First-principles data

CoPt2Cu (Pmmm)
functional: EAM (force field)
volume per atom: 12.8 Å³ per atom

Li2TaNbO6 (R3)
functional: RPBE
volume per atom: 11.2 Å³ per atom